Simulation summary

Compound, System, Method, Remark, ¹¹⁵In nuclear quadrupole coupling constant (C_Q) [MHz]
"In-Ga-Zn oxide (amorphous, 10:1:1 metal atomic ratio)", "In atom (bonded to 6 O; 3.55 Å from the defect) at interstitial H (charge -1; as H on metal; nearest metals Ga at 1.6 Å, In at 2.9 Å, In at 3.1 Å, Zn at 3.2 Å and In at 3.3 Å)", HSE06 on r²SCAN geometries, "such values missed their lab check, which had only other elements; a learned potential made the glass; the structure isn't a minimum in HSE06; usually not the lowest form at this charge", -191